Simulation summary

formula  case  method  remark  log10 of the first-order rate constant for reaction of the adsorbed species, in s⁻¹, at 250 °C
amorphous SiO2 with 4.1 OH per nm²  reaction O-[C4H12NSi]* + TiCl4 → O-TiCl3* + [C4H12NSi]Cl at a full inhibitor layer of bis(dimethylamino)dimethylsilane (bound by SiMe2(NMe2)2 + H* → SiC4H12N* + C2H7N; 2.1 per nm²), 1.45 nm² cell, gas at 10 Pa  transition-state theory on rev-vdW-DF2//r2SCAN+rVV10  not checked against measurements; one patch of a glass that a learned potential made; the slab has a lower form; with estimated vibrations  -2.4